Simulation summary

- α-quartz silica in P3<sub>2</sub>21, B atom occupying a Si lattice site next to an O vacancy (B<sub>Si</sub>–V<sub>O</sub>), charge 0, spin 1/2, about C1 symmetry, nucleus: B with 3 O at 1.36 to 1.37 Å, part of the defect, 3.6 Å from the atom with the most spin: r2SCAN on HSE06 geometries (remark: in a test radical the isotropic part was over 25% off the all-electron value) ¹¹B Fermi contact term A<sub>iso</sub> -0.53 MHz, axial part b of the boron-11 hyperfine tensor (where A∥ = a + 2b) 0.84 MHz
- c-boron nitride, N self-interstitial (N<sub>i</sub>), charge 0, spin 1/2, about D2 symmetry, nucleus: B with 4 N at 1.56 to 1.58 Å, 2.87 Å from the atom with the most spin, mean of 4 alike: HSE (remark: in a test radical the isotropic part was over 25% off the all-electron value) ¹¹B Fermi contact term A<sub>iso</sub> -0.37 MHz, axial part b of the boron-11 hyperfine tensor (where A∥ = a + 2b) 0.71 MHz
- 4H-silicon carbide in P6<sub>3</sub>mc, B atom occupying a C lattice site next to an O atom occupying a C lattice site (B<sub>C</sub>–O<sub>C</sub>), 4H polytype, charge 0, spin 1/2, on the hexagonal site of C and the quasi-cubic site of C, about Cs symmetry, nucleus: B with 4 Si at 1.89 to 1.96 Å, part of the defect, 3.16 Å from the atom with the most spin: PBEsol on HSE06 geometries ¹¹B Fermi contact term A<sub>iso</sub> -1.33 MHz, axial part b of the boron-11 hyperfine tensor (where A∥ = a + 2b) 0.66 MHz, ¹¹B quadrupolar coupling constant C<sub>Q</sub> 0.47 MHz, N↑ − N↓ in the atom's Voronoi cell 0.006 electrons
- GaN (gallium nitride), B atom occupying a Ga lattice site next to a N self-interstitial (B<sub>Ga</sub>–N<sub>i</sub>), charge +2, spin 1/2, about Cs symmetry, nucleus: B with 3 N at 1.45 to 1.47 Å, part of the defect, 1.45 Å from the atom with the most spin: r2SCAN on HSE06 geometries (remark: in a test radical the isotropic part was over 25% off the all-electron value) ¹¹B Fermi contact term A<sub>iso</sub> -22.7 MHz, axial part b of the boron-11 hyperfine tensor (where A∥ = a + 2b) 2.23 MHz